Task: estimate the the Bethe-Salpeter equation (on r2SCAN's bands) result for B2O6Pb3 [#12].
Answer: BSE binding energy of the lowest singlet exciton 0.386 eV, energy of the first bright exciton relative to the lowest singlet exciton 0.000 meV, energy difference ΔE between the first non-dark singlet state and the lowest singlet state 0.000 meV, total oscillator strength of the lowest bright exciton 1.00 per nm³ and oscillator strength of the first bright exciton along its strongest polarization direction 3.0 per nm³

Task: estimate the r2SCANh result for Hg4Mg7PbS16Zn4 [#82].
Answer: calculated Eg^SOC 1.39 eV, ρ_calc 4.38 g cm⁻³ and formation energy ΔEcp relative to the most competing phases 58 meV atom⁻¹

Q: What does r2SCAN, with faces that a learned potential relaxed and DFT didn't give for Ba3O8Ti3 [#12]?
A: The E_form of a 5 nm particle from MLFF-relaxed slabs not re-relaxed in DFT is -3.117 eV/atom.

Q: What does RPBE give for the (102) surface of Sc4O [P2/m]?
A: The hydrogen adsorption energy calculated with the RPBE functional is -1.08 eV.

Q: What does r2SCAN give for Al8BC5 [R-3m]?
A: The atomic volume is 11.8 Å³ per atom.

Task: estimate the r2SCAN+rVV10 result for Li2ZnSe2 [P3m1].
Answer: total magnetic moment per atom 0.00 μB/atom

Q: What does r2SCAN give for C2N2NbZr3 [#166]?
A: The ρ_calc is 7.12 g cm⁻³, the formation energy ΔEcp relative to the most competing phases is 135 meV atom⁻¹, the E_coh is 7.32 eV/atom and the electronic DOS g(EF) is 0.27 per eV per atom.

Task: estimate the r2SCAN result for CsCl-type CaPd.
Answer: total magnetic moment per atom 0.00 μB/atom

Task: estimate the r2SCAN result for the (150) surface of TaNiB [Cmcm] (no spin).
Answer: workfunction 4.68 eV

Task: estimate the r2SCAN result for Ba2O6SbTl [#225].
Answer: total magnetic moment per atom 0.00 μB/atom

Task: estimate the r2SCAN result for wolframite-type zinc tungstate.
Answer: self-trapped hole (STH) level above Ev 1.52 eV and energy gain upon hole self-trapping 0.407 eV

Task: estimate the r2SCAN result for B2Co5Mn2Si [#127].
Answer: calculated band gap 0.00 eV

Task: estimate the r2SCAN result for a neutral vacancy on the N sublattice (VN) in lanthanum tantalum oxynitride (LaTaON2) [#69].
Answer: change in net magnetic moment per vacancy 0.98 μB

Q: What does r2SCAN+rVV10 give for S2Sc3 [#186]?
A: The ρ_calc is 3.41 g cm⁻³, the formation energy ΔEcp relative to the most competing phases is 22 meV atom⁻¹, the E_coh is 5.47 eV/atom and the electronic DOS g(EF) is 0.47 per eV per atom.

Task: estimate the r2SCAN result for the (110) Al12Na surface [#139].
Answer: adsorption energy E_ads of O at the r2SCAN level -1.90 eV

Q: What does r2SCAN+rVV10 give for BaPd3Sb [#74]?
A: The bulk modulus is 76 GPa.

Q: What does r2SCAN give for HfMg2Zr2 [#139]?
A: The formation energy is -0.03 eV/atom.

Task: estimate the r2SCAN+D4 result for 1T-tantalum disulfide.
Answer: bulk modulus 45 GPa

Q: What does r2SCAN give for Li2BaTe2 [I4/mmm]?
A: The ion-clamped dielectric constant (r²SCAN) is 5.83.

Q: What does r2SCAN give for DyFe4Y [#216] (remark: 4f moments left out)?
A: The maximum magnetic moment on an individual atom is 2.56 μB, the μ_0M_s is 0.89 T, the absolute DOS spin polarization at EF is 75 % and the E(lowest non-FM order) − E(FM) is 77 meV per magnetic atom.

Q: What does r2SCAN give for Li3ScCl6 [C2]?
A: The ρ_calc is 2.22 g cm⁻³, the formation energy ΔEcp relative to the most competing phases is 1 meV atom⁻¹ and the E_coh is 3.87 eV/atom.

Q: What does r2SCAN+rVV10 give for aluminum sulfide (Al2S3) [#164]?
A: The layer exfoliation energy is 16.8 meV Å⁻².

Q: What does r2SCAN+rVV10 give for the (100) Pb4Sn11Te16W surface [#139]?
A: The specific surface energy is 0.36 J/m2.

Task: estimate the a hydrogen-like model (on r2SCAN's band mass) result for a Se substitutional on As (SeAs) in ordered Cd0.5Zn0.5SnAs2 [#82] (remark: a hydrogen-like estimate).
Answer: HSE06 donor ionization energy 0.00 eV and HSE06 ionization energy of the deepest defect level, measured from the nearer band edge 0.00 eV

Q: What does HSE06 with spin-orbit coupling where it matters, at 300 K give for Mg4ZnO5 [C2/m]?
A: The m*_DOS,e (HSE06) is 0.35 m_0.

Task: estimate the r2SCAN result for an interstitial Mg atom (Mg(i)) in copper manganese arsenide (MnCuAs) [#62] (remark: may include the filling of a band, with the framework broken).
Answer: binding energy of a single interstitial Mg atom -1.85 eV

Task: estimate the r2SCAN+rVV10 result for CuLaSeTe [#14].
Answer: bulk modulus 62 GPa

Q: What does HSE06 give for scandium aluminate perovskite?
A: The calculated direct gap Eg^dir is 6.74 eV.

Q: What does HSE06 give for Ba2BiInSe5 [#36]?
A: The calculated direct gap Eg^dir is 2.15 eV, the calculated Eg^SOC is 1.68 eV, the ρ_calc is 5.92 g cm⁻³ and the formation energy ΔEcp relative to the most competing phases is -14 meV atom⁻¹.
When Ba2BiInSe5 (Cmc21) is measured, the band gap is 1.4 eV and the density is 6.049 g/cm³ (single crystal, 293 K, X-ray density, single-crystal X-ray diffraction).

Q: What does HSE06 give for Ca3In2Ge3O12 [Ia-3d]?
A: The calculated direct gap Eg^dir is 4.62 eV, the calculated Eg^SOC is 4.61 eV, the ρ_calc is 5.03 g cm⁻³ and the formation energy ΔEcp relative to the most competing phases is -45 meV atom⁻¹.

Task: estimate the r2SCAN+rVV10 result for pyrite-type magnesium fluoride.
Answer: bulk modulus 119 GPa
Experimentally, it has a bulk modulus of 123 GPa (PdF2 type).

Task: estimate the r2SCAN+U result for B2NiO6Sn [#13].
Answer: calculated band gap 3.23 eV